DFT results

According to r²SCAN+DMFT at 600 K with a fixed double counting, paramagnetic, with an assumed rate for phonons, CrMnB2 (chromium manganese boride) [Amm2, No. 38] has a DMFT-calculated specific electrical resistance at 600 K of 62 μΩ·cm.

At the hybrid DFT (HSE06) level, RuAs4 (ruthenium arsenide) [C2/m, No. 12] shows a calculated minimum direct band gap of 0.35 eV.